* gaseous ZrF2(OH)⁺, singlet, cation of: difluoro(hydroxo)zirconium: ωB97X-D3(BJ) charge on the Zr atom from Hirshfeld population analysis (HPA) 1.44 e, q_Hirshfeld per F atom -0.20 e, q_Hirshfeld(OH) -0.05 e
* gaseous ZrMe, name: methylzirconium: ωB97X-D3(BJ) (remark: a ground state's spin is unsure) charge on the Zr atom from Hirshfeld population analysis (HPA) 0.19 e, total Hirshfeld charge of the methyl group -0.19 e, integrated spin density on the Zr atom (Hirshfeld partitioning) 0.99, Hirshfeld spin population on the methyl ligand 0.01
* gaseous ZrH2Cl⁻, triplet, anion of: chlorodihydridozirconium: ωB97X-D3(BJ) (remark: a ground state's spin is unsure) charge on the Zr atom from Hirshfeld population analysis (HPA) -0.06 e, q_Hirshfeld per H atom -0.28 e, charge on the Cl atom from Hirshfeld population analysis (HPA) -0.39 e, integrated spin density on the Zr atom (Hirshfeld partitioning) 1.90, Hirshfeld spin population per H atom 0.03, integrated spin density on the Cl atom (Hirshfeld partitioning) 0.04
* gaseous ZrCl(OMe)3⁻, doublet, anion of: chlorotrimethoxozirconium: ωB97X-D3(BJ) (remark: the ion is at best metastable) charge on the Zr atom from Hirshfeld population analysis (HPA) 0.48 e, charge on the Cl atom from Hirshfeld population analysis (HPA) -0.40 e, Hirshfeld partial charge of each methoxide ligand -0.37 e, integrated spin density on the Zr atom (Hirshfeld partitioning) 0.88, integrated spin density on the Cl atom (Hirshfeld partitioning) 0.03, spin population on each methoxido ligand from Hirshfeld analysis 0.03
* gaseous Zr(NH2)2(NMe2)⁻, singlet, anion of: diamido(dimethylamido)zirconium: ωB97X-D3(BJ) charge on the Zr atom from Hirshfeld population analysis (HPA) 0.03 e, net Hirshfeld charge per NH₂ group -0.33 e, partial charge of the N(CH₃)₂ ligand by Hirshfeld partitioning -0.37 e
* gaseous ZrCl2(NEtMe)⁻, singlet, anion of: dichloro(ethylmethylamido)zirconium: ωB97X-D3(BJ) charge on the Zr atom from Hirshfeld population analysis (HPA) 0.02 e, q_Hirshfeld per Cl atom -0.34 e, sum of Hirshfeld atomic charges over the ethylmethylamido ligand -0.33 e
* gaseous Zr(vinyl)Cl3⁻, doublet, anion of: trichloro(vinyl)zirconium: ωB97X-D3(BJ) charge on the Zr atom from Hirshfeld population analysis (HPA) 0.41 e, Hirshfeld group charge q(CH=CH₂) -0.40 e, minimum Hirshfeld atomic charge q(Cl) -0.34 e, highest q_Hirshfeld among the Cl atoms -0.32 e, integrated spin density on the Zr atom (Hirshfeld partitioning) 0.76, Hirshfeld α − β electron population of the CH=CH₂ ligand 0.13
* gaseous ZrCp(OH)⁻, quartet, anion of: (cyclopentadienyl)(hydroxo)zirconium: ωB97X-D3(BJ) (remark: a ground state's spin is unsure) charge on the Zr atom from Hirshfeld population analysis (HPA) -0.09 e, cyclopentadienyl Hirshfeld charge q(Cp) -0.57 e, q_Hirshfeld(OH) -0.34 e, integrated spin density on the Zr atom (Hirshfeld partitioning) 2.37, Hirshfeld ρ_spin(Cp) 0.59, Hirshfeld spin population on the hydroxo ligand 0.04
* gaseous ZrMeCl3⁺, doublet, cation of: trichloro(methyl)zirconium: ωB97X-D3(BJ) charge on the Zr atom from Hirshfeld population analysis (HPA) 0.80 e, total Hirshfeld charge of the methyl group 0.36 e, q_Hirshfeld per Cl atom -0.05 e, integrated spin density on the Zr atom (Hirshfeld partitioning) 0.21, Hirshfeld spin population on the methyl ligand 0.78, Hirshfeld spin population per Cl atom 0.00
* gaseous Zr(SiMe3)Cl3, name: trichloro(trimethylsilyl)zirconium: ωB97X-D3(BJ) charge on the Zr atom from Hirshfeld population analysis (HPA) 0.53 e, Hirshfeld charge on the trimethylsilyl ligand 0.00 e, q_Hirshfeld per Cl atom -0.17 e
* gaseous ZrCpMe3⁻, doublet, anion of: (cyclopentadienyl)trimethylzirconium: ωB97X-D3(BJ) charge on the Zr atom from Hirshfeld population analysis (HPA) 0.44 e, cyclopentadienyl Hirshfeld charge q(Cp) -0.36 e, lowest Hirshfeld charge on a single methyl ligand -0.38 e, most positive Hirshfeld charge of an individual coordinated methyl group -0.35 e, integrated spin density on the Zr atom (Hirshfeld partitioning) 0.69, Hirshfeld ρ_spin(Cp) 0.20
* gaseous ZrMeF2, name: difluoro(methyl)zirconium: ωB97X-D3(BJ) charge on the Zr atom from Hirshfeld population analysis (HPA) 0.78 e, total Hirshfeld charge of the methyl group -0.20 e, q_Hirshfeld per F atom -0.29 e, integrated spin density on the Zr atom (Hirshfeld partitioning) 0.96, Hirshfeld spin population on the methyl ligand 0.02, Hirshfeld spin population per F atom 0.01